Calculated properties

BLYP gives Si2V (I4/mmm) a DOS near E_F (about ±0.4 eV) of 0.431 states/eV per atom.
optB86b-vdW gives Cr6CuPt (Pm-3) (superlattice with 1/1 periodicity) a DOS near E_F (about ±0.4 eV) of 1.232 states/eV per atom.
GFN1-xTB (tight binding) predicts that Ti2SeS (P-6m2) (2 + 2 superlattice) has a DOS near E_F (about ±0.4 eV) of 3.164 states/eV per atom.
GGA-PBEsol gives Li2Au2Ni (P4/mmm) (1 + 1 superlattice) (remark: doubtful: the average over energy may be far from the value at the Fermi level itself, and can even change the other way) a DOS near E_F (about ±0.4 eV) of 0.565 states/eV per atom.